First-principles data

When the gas-phase ion-pair formation e⁻ + GeMe4 → GeMe3⁺ + CH3⁻ + e⁻ is calculated with PBE0-D3(BJ)//ωB97X-D3(BJ) (remark: not checked against measurements), the thermochemical threshold energy at 0 K is 9.68 eV.
We ran r2SCAN-D4//ωB97X-D3(BJ) on the CBrI + I⁻ channel of DEA to gaseous CBrI2 (remark: not checked against measurements) and found that its thermochemical threshold energy at 0 K is -1.09 eV.
We ran PBE0-D3(BJ)//ωB97X-D3(BJ) on the polar dissociation of an isolated SiHBr molecule to SiBr⁺ and H⁻ by electron impact (remark: not checked against measurements) and found that its thermochemical threshold energy at 0 K is 9.73 eV.
We ran B2GP-PLYP-D3(BJ)//ωB97X-D3(BJ) on the gas-phase dissociative ionization e⁻ + SiEtF2 → SiF2⁺ + C2H5 + 2 e⁻ (remark: not checked against measurements) and found that its thermochemical threshold energy at 0 K is 12.27 eV.
When the polar dissociation of an isolated TiF2Cl2 molecule to TiF2Cl⁺ and Cl⁻ by electron impact is calculated with PBE0-D3(BJ)//ωB97X-D3(BJ) (remark: not checked against measurements), the thermochemical threshold energy at 0 K is 9.64 eV.
When the gas-phase dissociative electron attachment e⁻ + MoO2Cl(NEtMe) → MoOCl(NEtMe) + O⁻ is calculated with B2GP-PLYP-D3(BJ)//ωB97X-D3(BJ) (remark: not checked against measurements; a ground state's spin is unsure), the thermochemical threshold energy at 0 K is 5.50 eV.
We ran r2SCAN-D4//ωB97X-D3(BJ) on the polar dissociation of an isolated TeBr4 molecule to TeBr3⁺ and Br⁻ by electron impact (remark: not checked against measurements) and found that its thermochemical threshold energy at 0 K is 6.22 eV.
We ran ωB97M-V//ωB97X-D3(BJ) on the polar dissociation of an isolated CoClBr2 molecule to CoBr2⁺ and Cl⁻ by electron impact (remark: not checked against measurements; a ground state's spin is unsure) and found that its thermochemical threshold energy at 0 K is 8.52 eV.
We ran B2GP-PLYP-D3(BJ)//ωB97X-D3(BJ) on dissociative electron ionisation of isolated Mo(CO)(PH3) (products: Mo(CO), PH3⁺, 2 e⁻) (remark: not checked against measurements; a ground state's spin is unsure; the neutral has a lower form) and found that its thermochemical threshold energy at 0 K is 11.20 eV.
We ran r2SCAN-D4//ωB97X-D3(BJ) on the gas-phase dissociative electron attachment e⁻ + RuBr2(CO)3 → RuBr2(CO)2⁻ + CO (remark: not checked against measurements) and found that its thermochemical threshold energy at 0 K is -1.68 eV.
We ran ωB97M-V//ωB97X-D3(BJ) on the electron-attachment-induced fragmentation of vapor-phase SbFCl into SbCl⁻ and neutral F (remark: not checked against measurements) and found that its thermochemical threshold energy at 0 K is 2.80 eV.
We ran PBE0-D3(BJ)//ωB97X-D3(BJ) on the IrHF + H⁻ channel of DEA to gaseous IrH2F (remark: not checked against measurements; a ground state's spin is unsure) and found that its thermochemical threshold energy at 0 K is 2.50 eV.
When the gas-phase ion-pair formation e⁻ + PCl2(NEtMe) → PCl2⁻ + NEtMe⁺ (rearranged) + e⁻ is calculated with PBE0-D3(BJ)//ωB97X-D3(BJ) (remark: not checked against measurements), the thermochemical threshold energy at 0 K is 6.74 eV.
We ran r2SCAN-D4//ωB97X-D3(BJ) on the gas-phase ion-pair formation e⁻ + InH(NMe3) → In(NMe3)⁺ + H⁻ + e⁻ (remark: not checked against measurements) and found that its thermochemical threshold energy at 0 K is 6.72 eV.
We ran r2SCAN-D4//ωB97X-D3(BJ) on the electron-attachment-induced fragmentation of vapor-phase IrH2F2 into IrHF2⁻ and neutral H (remark: not checked against measurements) and found that its thermochemical threshold energy at 0 K is 0.35 eV.
When the gas-phase dissociative electron attachment e⁻ + ZnEt2(thf) → ZnEt(thf)⁻ (as loosely held pieces) + C2H5 (thf: tetrahydrofuran) is calculated with PBE0-D3(BJ)//ωB97X-D3(BJ) (remark: not checked against measurements), the thermochemical threshold energy at 0 K is 2.00 eV.